Calculated properties

Q: What does SevenNet-0 (machine-learned potential) give for Zr3Ni4As2Sb2 in I-42m, no. 121?
A: The formation enthalpy is -0.6 eV atom⁻¹.